Q: What does DFT (PBEsol) give for the Ir$_{4}$Ga$_{5}$P (012) surface (#33)?
A: The surface energy is 1.8 J/m2.